Calculations on Ba₃In₂Al₃ (space group P6₃/mmc) with DFT-r2SCAN yield a magnitude of CQ(Al) of 2.77 MHz and a highest-frequency Al NQR line of 0.768 MHz.
Calculations on Cu₆TaNbTe₈ (space group P-4m2) with r2SCAN+rVV10 yield an elastic constant C11 of 71.8 GPa, an elastic constant C12 of 20.9 GPa, an elastic constant C13 of 21.9 GPa, an elastic constant C33 of 70.9 GPa, an elastic constant C44 of 25.5 GPa and an elastic constant C66 of 24.5 GPa.